When BFCl2 in Cmcm (at a pressure of 1.5 GPa) is calculated with RS-DDH, the computed E_g is 9.02 eV.
We ran PBEsol on hafnium titanium selenide (HfTiSe4) in P2_1 and found that its computed E_g is 0.00 eV.
We ran LDA on scandium gallium zinc oxide (ScGaZnO4) in R3m (+1.5% biaxial strain parallel to (0001), zero out-of-plane strain) and found that its computed E_g is 2.34 eV.
We ran r2SCAN on Al4PAs2Sb in P-4m2 (in the Ga4PAs2Sb lattice) and found that its computed E_g is 1.35 eV.
We ran HISS on TlInZnSiTe4 in I222 (under uniaxial strain of +1.5% in the [100] direction) and found that its computed E_g is 0.71 eV.
When indium aluminum sulfide (InAlS3) in R3c is calculated with LDA, the computed E_g is 1.63 eV.
When Li2UO4 in I4/mmm is calculated with PBEsol, the computed E_g is 2.09 eV.
When Sr4Mg4SiGe3 in Pm is calculated with revM06, the computed E_g is 1.50 eV.